First-principles data

r²SCAN+rVV10 run on O3 adsorption complex on hydroxylated m-HfO2(-111) (2.3 terminal OH/nm², 2.3 bridging OH/nm², 2.3 H2O/nm²), not dissociated, surface concentration 0.76E14 cm-2 finished: shortest bond from adsorbate O to surface Hf = 2.35 Å, largest change in O–O bond distance upon adsorption = 0.048 Å